First-principles data

We ran r2SCAN+SOC on the palladium chromium fluoride PdCrF₆ (space group P1̄) and found that its Pd orbital moment for magnetization along [−0.67 1 −0.58] is 0.034 μB, its Cr orbital moment for magnetization along [−0.67 1 −0.58] is -0.018 μB, its Pd orbital moment for magnetization along [1 0.25 −0.48] is 0.126 μB and its Cr orbital moment for magnetization along [1 0.25 −0.48] is -0.023 μB.

When C₈H₈K₂O₈Zn (space group C2/c) is calculated with r2SCAN+rVV10, the K 3p orbital occupancy per atom is 6.0, the occupied K 3p band centre relative to the VBM is -11.21 eV, the Zn 3d orbital occupancy per atom is 9.9, the occupied Zn 3d band centre relative to the VBM is -4.02 eV, the H 1s orbital occupancy per atom is 0.7 and the occupied H 1s band centre relative to the VBM is -4.78 eV.

We ran r2SCAN+U on MnNb4O12 (space group P1) and found that its conduction-band effective mass is 5.00 m_e.

When the potassium cerium protactinium nitride K₄CePa₃N₈ (space group R3̄m) is calculated with HSE06, the calculated bandgap energy is 0.11 eV.

When Hf12Al3Sn (space group P4/mmm) is calculated with r2SCAN, the Hf-5d N(EF) per eV per Hf atom is 0.77, the Al-3p N(EF) per eV per Al atom is 0.22, the Sn-5s N(EF) per eV per Sn atom is 0.015 and the Sn-5p N(EF) per eV per Sn atom is 0.31.

When intermetallic Ca₂IrCu (space group Amm2) is calculated with r2SCAN, the D(EF) is 0.37 per eV per atom.

When the magnesium vanadium germanide MgVGe (space group P4/nmm) is calculated with r2SCAN, the E_f is -0.32 eV/atom.

When CsTl2NbBr8 (space group P2/m) is calculated with r2SCAN+rVV10, the principal EFG component Vzz at the Cs site is -6.55 ×10²¹ V/m², the quadrupole asymmetry parameter for cesium is 0.10, the unsigned quadrupole coupling constant (QCC) of Cs is 0.543 MHz, the highest Cs NQR frequency is 0.116 MHz, the principal EFG component Vzz at the Tl site is 14.7 ×10²¹ V/m² and the quadrupole asymmetry parameter for thallium is 0.88.

When intermetallic Sr₂Ag₅Ga₃ (space group P4̄m2) is calculated with r2SCAN, the Sr-4d N(EF) per eV per Sr atom is 0.30, the Ag-4d N(EF) per eV per Ag atom is 0.038, the Ga-4s N(EF) per eV per Ga atom is 0.038 and the Ga-4p N(EF) per eV per Ga atom is 0.33.

When the cesium osmium tungsten oxide CsOsWO₆ (space group Imma) is calculated with r2SCAN, the net magnetic moment μ is 0.00 μB per atom.

We ran r2SCAN on CdReO4I (space group C2/m) and found that its NN Re–O separation is 1.72 angstrom, its NN Cd–O separation is 2.35 angstrom and its NN Cd–I separation is 2.84 angstrom.

When the chromium palladium antimonide CrPd₆Sb (space group P4/mmm) is calculated with r2SCAN, the average volume per atom is 15.5 Å³/atom.